cristobalite-like GeSe2 (I-42d), Cr on the Ge site (CrGe); HSE; distance from the Cr atom to its nearest neighbour, Se (charge -2) 2.50 Å; displacement of the Cr atom from the lattice site (charge -2) 0.04 Å
a-Ga-Zn-O (cation ratio Ga:Zn = 5:1), Ga atom (bonded to 5 O; 3.53 Å from the defect) at an O vacancy holding one H (charge +1; as H on metal; the missing O was bonded to 3 Ga; nearest metals Ga at 2.0 Å, Ga at 2.4 Å, Ga at 2.5 Å, Ga at 3.1 Å and Zn at 3.5 Å); r²SCAN (remark: not checked against measurements; a learned potential made the glass; without the cell's charged background, about 0.2 eV higher per unit of positive charge; with the core hole its sign may differ); initial-state Ga 1s binding-energy shift (relative to its element's mean in the defect-free film) -0.05 eV; initial-state Ga 1s binding-energy shift (relative to the same atom without the defect) -0.25 eV
HgTl (Pm-3m), cell and coordinates from the r²SCAN meta-GGA; HSE; ballistic conductance per area (across the (001) plane) 0.817 ×10¹⁵ S/m²; ballistic conductance per area (across the (110) plane) 0.853 ×10¹⁵ S/m²; ballistic conductance per area (across the (111) plane) 0.855 ×10¹⁵ S/m²
a-In–Ga–Zn–O with cation ratio In:Ga:Zn = 2:2:1, O atom (bonded to 1 In, 1 Ga and 1 Zn at 1.82 to 2.09 Å), defect-free, melt-quenched sample 8; HSE06 on r2SCAN geometries (remark: such values missed their lab check; a learned potential made the glass); quadrupole coupling C_Q of ¹⁷O 6.31 MHz
rearranged form of amorphous InGaZnO4 with OH, recoil ejection of OH from the surface, outward momentum normal to the surface imparted to the entire OH moiety, attached via 1 O–Ga bond with its O lying 1.33 Å beneath the topmost atom, 1.16 nm² simulation cell, 0 K; r²SCAN (remark: a learned potential made the glass); length of its O-Ga bond to the surface (before the kick) 1.83 Å; O-H bond length within the group (before the kick) 0.97 Å; total Bader charge of the group (before the kick) -0.66 e; Bader charge of the kicked O (before the kick) -1.27 e; mean Bader charge of the Ga bonded to it (before the kick) 1.90 e
Si(111), with one H on each top Si atom, etch step (*Si)SiH(OH)2 → *SiH + Si(OH)2(g) (Si(OH)2 leaving), 1.15 nm² cell; transition-state theory on RPBE//r2SCAN+rVV10 (remark: r2SCAN+rVV10 missed its lab check on barriers); log10 of the rate constant of crossing the barrier in s⁻¹ (25 °C) -20.3; log10 of the rate constant of crossing the barrier in s⁻¹ (250 °C) -6.0; log10 of the rate constant of crossing the barrier in s⁻¹ (600 °C) 1.6
a free-standing (110) film of 6 cation layers cut from monoclinic (P21/c) ZrO2, bare; PBEsol on r2SCAN+rVV10 geometries (remark: not checked against measurements); surface energy (mean of both faces) 1.36 J/m²; energy relative to the bulk monoclinic (P21/c) phase 545.8 meV per cation; magnitude of the difference between its faces' vacuum levels 0.00 eV
gaseous SeHMe, name: hydrido(methyl)selenium; r2SCAN-D4//ωB97X-D3(BJ) (remark: not checked against measurements; not a one-electron transition, so may not be a spectrum's first strong band; the ion is at best metastable); anion vertical detachment energy (the anion is in loosely held pieces) 2.01 eV